First-principles data

Calculations on Zn3Al5SiSb3Te4 (Pm, no. 6) (wavelength: 258) with HSE06 with independent particles yield an absorption coefficient at 258 nm on HSE06's bands of 139.41 per μm and an electronic permittivity by independent particles on HSE06's bands of 8.42.